Computed values

With PBEsol on r²SCAN+rVV10 geometries, we obtain for Be-alloyed rock-salt MgO containing 4 Be in place of Mg per 16 formula units (one quasi-random cell, (001) film clamped to the lattice of NbN, space group P1, pseudocubic axes a ≤ b) (remark: not checked against measurements; the rock-salt cell is far from its ideal form) a mean Born effective charge Z*_aa of Be of 1.79 e, a ⟨Z*_bb⟩ of Be of 1.75 e, an average Born effective charge of Be along the c axis of 1.88 e, a mean Born effective charge Z*_aa of Mg of 1.97 e, a ⟨Z*_bb⟩ of Mg of 2.00 e and an average Born effective charge of Mg along the c axis of 1.93 e.
With PBEsol on r²SCAN+rVV10 geometries, we obtain for Be-alloyed rock-salt MgO containing 4 Be in place of Mg per 16 formula units (one quasi-random cell, (001) film clamped to the lattice of VN, space group P1, pseudocubic axes a ≤ b) (remark: not checked against measurements) a mean Born effective charge Z*_aa of Be of 1.89 e, a ⟨Z*_bb⟩ of Be of 1.90 e, an average Born effective charge of Be along the c axis of 1.82 e, a mean Born effective charge Z*_aa of Mg of 1.96 e, a ⟨Z*_bb⟩ of Mg of 1.96 e and an average Born effective charge of Mg along the c axis of 1.99 e.